First-principles data

vdW-DF predicts that silica (No. 141) has an energy relative to the P3221 structure of 204.6 meV/atom.
MACE-MPA-0 (machine-learned potential) gives α-quartz germanium dioxide an energy relative to the P3221 structure of 0.00 meV/atom.
DFT (r2SCAN) predicts that trigonal selenium (No. 152) (remark: doubtful: it includes the strain energy of another functional's geometry) has an energy relative to the P3221 structure of -0.01 meV/atom.